Calculated properties

| crystal | symmetry | case | theory | remark | ΔE vs. lowest-energy terrace site [eV] |
|---|---|---|---|---|---|
| Ag | Fm-3m | adsorbed atomic Cl on the (111) surface, unreconstructed, with the B step (close-packed, with a triangular microfacet), on the vicinal (332) surface with terraces 13.2 Å wide, one Cl per 8.6 Å of step, with Cl at the step, bonded to 2 Ag of the step's edge | RPBE on rescaled PBEsol geometries | not checked against measurements | -0.21 |
| Cu | Fm-3m | atomic oxygen adsorbed on the (111) surface, hcp-bound O at the A step (2 Cu_edge, 1 Cu_terrace), unreconstructed (557) vicinal with 12.4 Å wide terraces, step coverage 1 O per 7.6 Å | r²SCAN+rVV10 on rescaled PBEsol geometries | not checked against measurements | -0.21 |
| Pt | Fm-3m | adsorbed atomic H on the (111) surface, unreconstructed, with the A step (close-packed, with a square microfacet), on the vicinal (557) surface with terraces 13.6 Å wide, one H per 8.3 Å of step, with H in the terrace's middle, in an fcc hollow, bonded to 3 Pt of the terrace | DFT-PBEsol | not checked against measurements | 0.00 |
| Ru | P63/mmc | adsorbed atomic N on the (0001) surface, unreconstructed, with the A step (close-packed, with a square microfacet), on the vicinal (01-19) surface with terraces 10.5 Å wide on average, between A and B steps in turn, one N per 8.1 Å of step, with N at the step, in an hcp hollow, bonded to 2 Ru of the step's edge and 1 Ru of the terrace | r²SCAN+rVV10 on rescaled PBEsol geometries | not checked against measurements | -0.06 |